Calculated properties

ordered W0.5Mo0.5Te2 (P21/m), point defect Sb_Te (site 4 of 4), 6.25% Sb doping by PBE+D3(BJ) -> a-axis lattice constant 6.340 Å, lattice parameter b 3.480 Å, c lattice constant 13.22 Å, avg. dopant–NN distance (3 neighbors) 2.814 Å, relative variation of the volume per atom -0.800 %
NaMo3S3 (P63/m), (0001)-oriented surface, 8.9 Å thick by DFT-LDA -> electron affinity (EA) 4.65 eV
NaLiSrGeS4 (I-4) by DFT (r2SCAN) -> bulk modulus B 40 GPa
Mg4AsBr3Cl2 (P-62m) by DFT-LDA -> C13 13.08 GPa, C33 98.86 GPa, C44 13.78 GPa, ω_max(Γ) of the simulation cell 333.8 cm^-1, νH 0.378, longitudinal wave velocity of the polycrystalline aggregate 4.088 km/s